First-principles data

AcAl3C3 (No. 223) / DFT (r2SCAN) / net moment: 0.00 μB per atom
ThZrIr2Sb2 (No. 11) / hybrid DFT (HSE06) / calculated band gap: 0.00 eV
high-temperature clinoenstatite (MgSiO3) (C2/c) / DFT (r2SCAN) / net moment: 0.00 μB per atom
Se in 4 µm of silicon, doped to 1e15 cm⁻³ / VASP (PBE, one k-point) / first level above the valence edge: 0.368 eV / last level's depth under the conduction edge: 0.452 eV / log10 of the dark current: -16.7 A/cm²
TiTcAl2 (No. 123) / DFT (PBEsol) / energy of formation: -0.39 eV per atom
NbCoP (No. 62) / DFT (r2SCAN) / density: 7.99 g/cm³ / cohesive energy: 5.73 eV/atom / states at Fermi level: 0.44 per eV per atom
CsS3 (No. 2), hydrogen interstitial / r²SCAN+rVV10, against HSE06's band edges / defect's deepest level, from the nearer band edge: 1.23 eV / defect's donor level, below the conduction-band bottom: 1.71 eV / interstitial hydrogen's acceptor level above the valence-band top: 1.23 eV
Ba3Mo2O9 (No. 194) / DFT (r2SCAN) / net moment: 0.00 μB per atom